Computed values

Crystal; Case; Method; Remark; sum of C atomic spin populations [electrons]; sum of H atomic spin populations [electrons]; sum of N atomic spin populations [electrons]; sum of Si atomic spin populations [electrons]
4H-SiC; H–N complex (H_i–N_C), polytype: 4H, site: C (k), charge: +1, electron spin: 1/2, symmetry: ~Cs; r²SCAN on HSE06 geometries; this charge is never the stable one; 0.37; 0.44; 0.02; 0.17